DFT (PBEsol) run on trigonal Zn₃STe₂ in P3m1, uniaxial [11̄00] strain of +0.5% finished: computed Eg = 0.24 eV
HSE03 run on orthorhombic Au₂Ag₂Sn₃ in Amm2, at the lattice parameters of Ni₂Ag₂Sn₃ finished: computed Eg = 0.00 eV
hybrid DFT (HSE06) run on tetragonal CrMnAl in I4mm finished: computed Eg = 0.00 eV
HSE03 run on rhombohedral Ag₃CuSe₂ in R32, ε_biax = -0.5% in the (112̄0) plane finished: computed Eg = 0.31 eV
GW (G₀W₀@r2SCAN) run on Al2Se3 in Pna21, -0.8% uniaxial strain along [100] finished: computed Eg = 2.10 eV [observed: unstrained Al2Se3 (defect wurtzite, P63mc): band gap = 3.1 eV (300 K)]
mBJ run on tetragonal Ba₃HfSnO₇ in I4mm finished: computed Eg = 4.08 eV
hybrid DFT (HSE06) run on monoclinic PtPd₂Ni₆ in C2/m finished: computed Eg = 0.00 eV
PBEsol0 run on orthorhombic Cu₃VSe₂Te₂ in Cmm2, chemically ordered, P1 finished: computed Eg = 2.02 eV
hybrid DFT (HSE06) run on Cs2BaClI3 in Immm finished: computed Eg = 4.66 eV
optPBE-vdW run on Li3NbO4 in C2/m finished: computed Eg = 2.33 eV
DD-r2SCANH run on trigonal LiTlTiF₆ in P312, ε_biax = +3% in the (0001) plane finished: computed Eg = 7.44 eV
HSE06+D3 run on Sb4As2TeS3 in Cm, -1.6% uniaxial strain along [010] finished: computed Eg = 0.57 eV
hybrid DFT (HSE06) run on tetragonal Mg₃Cu₄Ga in I4/mmm finished: computed Eg = 0.00 eV
DFT (LDA) run on Ta2NbMo3 in R-3m finished: computed Eg = 0.00 eV
DFT (PBEsol) run on monoclinic InSbS₂ in C2/m (remark: doubtful: the gap is so narrow that the bands may be crossed or inverted) finished: computed Eg = 0.06 eV
AM05 run on beta-MoSi₂, uniaxial [112̄0] strain of -0.5% (remark: doubtful: the gap is so narrow that the bands may be crossed or inverted) finished: computed Eg = 0.03 eV
DFT (PBEsol) run on tetragonal Ru₃Ag₂Cu₂ in I4mm finished: computed Eg = 0.00 eV
hybrid DFT (HSE06) run on stannite Cu2ZnGeSe4 in I-42m, +1.5% biaxial strain in the (110) plane finished: computed Eg = 0.77 eV [observed: unstrained Cu2ZnGeSe4 (phase not stated): band gap = 1.57 eV (300 K, direct, average or recommended value)]
SOGGA run on tetragonal ZrRhAl₅ in P4/mmm finished: computed Eg = 0.00 eV
HSE12 run on monoclinic La₆Bi₃PTe₂ in C2/m finished: computed Eg = 0.00 eV
DFT (PBEsol) run on Ga5AlAs4Sb2 in P3m1, -2.4% biaxial strain in the (0001) plane finished: computed Eg = 0.00 eV
WC run on WNiCoCu in F-43m finished: computed Eg = 0.00 eV
optPBE-vdW run on Cr₂GaC MAX phase finished: computed Eg = 0.00 eV [observed: band gap = 0 eV (Cr2AlC type, a metal, no gap)]
GAM run on rhombohedral Zr₆Mo in R3̄ finished: computed Eg = 0.00 eV